r2SCAN+rVV10 gives a Zn2SiO4 phase III(011) slab a surface energy of 1.03 J/m^2.
r2SCAN+D4 predicts that a trigonal Li1 Te2 Zr1(10-10) slab [P-3m1] has a surface energy of 0.56 J/m^2.
r2SCAN meta-GGA predicts that a cubic Al1 Pt2(210) slab [Fm-3m] has a surface energy of 1.81 J/m^2.
DFT (PBEsol) predicts that a monoclinic N6 Zn1 Zr4(11-1) slab [C2/m] has a surface energy of 1.26 J/m^2.
r2SCAN meta-GGA gives the (111) surface of TiIrSbO6 [P42nm] (remark: may be polar) a surface energy of 1.49 J/m^2.
r2SCAN meta-GGA gives a cubic C3 Lu2 Y2(321) slab [I213] (remark: may be polar) a surface energy of 1.59 J/m^2.
r2SCAN meta-GGA gives an orthorhombic Co1 Re1 Sm1(301) slab [Imma] a surface energy of 1.82 J/m^2.
r2SCAN meta-GGA predicts that a Ni3Sn-type Ti3In(10-10) slab has a surface energy of 1.80 J/m^2.
r2SCAN meta-GGA gives a cubic Ni1 Ti1 Zn2(331) slab [F-43m] (spin polarization neglected) a surface energy of 1.88 J/m^2.
r2SCAN meta-GGA gives a cubic N1 Pt2 Ti1 Zr3(211) slab [Fd-3m] a surface energy of 2.25 J/m^2.
r2SCAN+rVV10 gives a monoclinic As3 P1 Sn2 Zn2(210) slab [C2] a surface energy of 0.88 J/m^2.
r2SCAN meta-GGA predicts that a trigonal Ga4 H1 N4 Na1(0001) slab [P3m1] (remark: may be polar) has a surface energy of 1.10 J/m^2.